- amorphous MgSiO3, reaction Mg-O + HCl → Mg-Cl + H-O of one molecule with one Mg-O bond, at one 1.88 Å bond picked for a low product, with the attacked Mg bonded to 4 O, and the leaving O to 1 Si and 2 Mg at angles of 118° and 119° to the bond: PBE0-D3(BJ) on r2SCAN+rVV10 geometries (remark: a learned potential made the glass; the molecule splits at another bond first; the attacked bond doesn't fully break) computed Γ-point band gap of the product supercell 6.35 eV
- a-SiC:H with 42 at.% H (modeled as Si40C44H60), reaction Si-C + HBr → Si-Br + H-C of one molecule with one Si-C bond, one scissile bond of 1.9 Å picked for a low-energy TS, attacked Si centre bearing 4 C, departing C bearing 4 Si at 84°, 104° and 136° to the scissile bond: PBE0-D3(BJ) on r2SCAN+rVV10 geometries (remark: the glass is a bond-switching model) computed gamma-point energy gap of the simulation cell before exposure to the molecule 4.57 eV, computed Γ-point band gap of the product supercell 4.49 eV
- amorphous phase of LaAlO3, reaction La-O + CH3OH → La-OCH3 + H-O of one molecule with one La-O bond, for one 2.33 Å bond chosen as representative, with 7 O around the La under attack and 1 Al plus 2 La around the leaving O, at 98° and 131° to the bond: PBE0-D3(BJ) on r2SCAN+rVV10 geometries (remark: a learned potential made the glass; the attacked bond doesn't fully break) computed Γ-point band gap of the product supercell 5.81 eV
- amorphous phase of Si4O5N2, reaction Si-O + H2 → Si-H + H-O of one molecule with one Si-O bond, one representative site, d(Si–O) = 1.62 Å, ∠Si–O–Si = 124°, attacked Si bound to 3 O + 1 N, leaving O to 2 Si: PBE0-D3(BJ) on r2SCAN+rVV10 geometries (remark: a learned potential made the glass; the attacked bond doesn't fully break) computed E_g(Γ) at the transition state 6.55 eV, computed Γ-point band gap of the product supercell 6.73 eV
- amorphous phase of TeO2, reaction Te-O + H2O → Te-OH + H-O of one molecule with one Te-O bond, site selected as typical, Te–O distance 1.86 Å, first shell of 4 O for the attacked Te and 2 Te for the leaving O, Te–O–Te = 156°: PBE0-D3(BJ) on r2SCAN+rVV10 geometries (remark: a learned potential made the glass) computed gamma-point energy gap of the simulation cell before exposure to the molecule 4.59 eV, computed Γ-point electronic gap of the cell in the initial state (molecule in place, not yet reacted) 4.58 eV, computed E_g(Γ) at the transition state 4.42 eV, computed Γ-point band gap of the product supercell 4.44 eV
- amorphous Y2Si2O7, reaction Y-O + NH3 → Y-NH2 + H-O of one molecule with one Y-O bond, at one 2.3 Å bond picked as typical, with the attacked Y bonded to 7 O, and the leaving O to 1 Si and 3 Y at angles of 98°, 105° and 129° to the bond: PBE0-D3(BJ) on r2SCAN+rVV10 geometries (remark: a learned potential made the glass; the attacked bond doesn't fully break) computed E_g(Γ) at the transition state 6.02 eV, computed Γ-point band gap of the product supercell 6.05 eV
- amorphous phase of HfSiO4, reaction Si-O + CH3OH → Si-OCH3 + H-O of one molecule with one Si-O bond, site selected as typical, Si–O distance 1.62 Å, first shell of 4 O for the attacked Si and 2 Si for the leaving O, Si–O–Si = 133°: PBE0-D3(BJ) on r2SCAN+rVV10 geometries (remark: a learned potential made the glass) computed gamma-point energy gap of the simulation cell before exposure to the molecule 6.57 eV, computed Γ-point electronic gap of the cell in the initial state (molecule in place, not yet reacted) 5.79 eV, computed E_g(Γ) at the transition state 6.34 eV, computed Γ-point band gap of the product supercell 6.20 eV
- amorphous SiOCN (hydrogen content 11 at.%, cell composition Si40O40N18C10H14), reaction Si-O + H2S → Si-SH + H-O of one molecule with one Si-O bond, at one 1.68 Å bond picked for a low product, with the attacked Si bonded to 2 O, 1 N and 1 C, and the leaving O to 2 Si at an angle of 153° to the bond: PBE0-D3(BJ) on r2SCAN+rVV10 geometries (remark: the glass is a bond-switching model) computed gamma-point energy gap of the simulation cell before exposure to the molecule 6.46 eV, computed Γ-point electronic gap of the cell in the initial state (molecule in place, not yet reacted) 6.24 eV, computed E_g(Γ) at the transition state 5.40 eV, computed Γ-point band gap of the product supercell 6.50 eV
- porous organosilicate glass (SiCOH) with two methyl groups to three Si (modelled as Si27C18O45H54), reaction Si-O + CH3OH → Si-OCH3 + H-O of one molecule with one Si-O bond, at one 1.63 Å bond picked for a low product, with the attacked Si bonded to 3 O and 1 C, and the leaving O to 2 Si at an angle of 138° to the bond: PBE0-D3(BJ) on r2SCAN+rVV10 geometries (remark: the glass is a bond-switching model) computed gamma-point energy gap of the simulation cell before exposure to the molecule 7.82 eV, computed Γ-point electronic gap of the cell in the initial state (molecule in place, not yet reacted) 6.79 eV, computed Γ-point band gap of the product supercell 7.80 eV
- amorphous InGaZnO4, reaction In-O + H2 → In-H + H-O of one molecule with one In-O bond, at one 2.18 Å bond picked as typical, with the attacked In bonded to 5 O, and the leaving O to 1 Ga, 1 Zn and 1 In at angles of 114° and 126° to the bond: PBE0-D3(BJ) on r2SCAN+rVV10 geometries (remark: a learned potential made the glass) computed gamma-point energy gap of the simulation cell before exposure to the molecule 3.24 eV, computed Γ-point electronic gap of the cell in the initial state (molecule in place, not yet reacted) 3.36 eV
- amorphous La2Hf2O7, reaction La-O + HF → La-F + H-O of one molecule with one La-O bond, at one 2.58 Å bond picked as typical, with the attacked La bonded to 9 O, and the leaving O to 2 Hf and 2 La at angles of 92°, 98° and 140° to the bond: r2SCAN+rVV10 (remark: a learned potential made the glass) computed gamma-point energy gap of the simulation cell before exposure to the molecule 4.23 eV
- amorphous phase of GeSe, reaction Ge-Se + H2 → Ge-H + H-Se of one molecule with one Ge-Se bond, cleavage of one 2.48 Å bond selected for a low-lying TS, attacked Ge coordinated to 2 Se and 2 Ge, departing Se to 2 Ge, bond angle 86° at that Se: PBE0-D3(BJ) on r2SCAN+rVV10 geometries (remark: a learned potential made the glass) computed gamma-point energy gap of the simulation cell before exposure to the molecule 1.92 eV, computed Γ-point electronic gap of the cell in the initial state (molecule in place, not yet reacted) 1.94 eV, computed E_g(Γ) at the transition state 2.02 eV, computed Γ-point band gap of the product supercell 1.90 eV
- amorphous phase of GeSe2, reaction Ge-Se + HF → Ge-F + H-Se of one molecule with one Ge-Se bond, single reaction site picked for a low TS: breaking bond 2.44 Å, first shell of attacked Ge 2 Se, first shell of leaving Se 2 Ge, angle at leaving atom 94°: PBE0-D3(BJ) on r2SCAN+rVV10 geometries (remark: a learned potential made the glass; the attacked bond doesn't fully break) computed E_g(Γ) at the transition state 2.36 eV, computed Γ-point band gap of the product supercell 2.51 eV
- amorphous WO3, reaction W-O + HBr → W-Br + H-O of one molecule with one W-O bond, at one 1.7 Å bond picked for a low transition state, with the attacked W bonded to 4 O, and the leaving O to 1 W: PBE0-D3(BJ) on r2SCAN+rVV10 geometries (remark: a learned potential made the glass; its cells are open ones, with large voids) computed gamma-point energy gap of the simulation cell before exposure to the molecule 4.42 eV
- amorphous phase of GeS2, reaction Ge-S + H2 → Ge-H + H-S of one molecule with one Ge-S bond, site selected as typical, Ge–S distance 2.26 Å, first shell of 4 S for the attacked Ge and 2 Ge for the leaving S, Ge–S–Ge = 82°: PBE0-D3(BJ) on r2SCAN+rVV10 geometries (remark: a learned potential made the glass) computed gamma-point energy gap of the simulation cell before exposure to the molecule 3.29 eV, computed Γ-point electronic gap of the cell in the initial state (molecule in place, not yet reacted) 3.30 eV, computed E_g(Γ) at the transition state 2.98 eV, computed Γ-point band gap of the product supercell 3.29 eV
- hydrogenated amorphous silicon, with 10% H (modelled as H12Si108), reaction Si-Si + CH3OH → Si-OCH3 + H-Si of one molecule with one Si-Si bond, at one 2.43 Å bond picked for a low product, with the attacked Si bonded to 4 Si, and the leaving Si to 4 Si at angles of 62°, 91° and 119° to the bond: PBE0-D3(BJ) on r2SCAN+rVV10 geometries (remark: a learned potential made the glass; a higher saddle may lie on the way) computed E_g(Γ) at the transition state 1.90 eV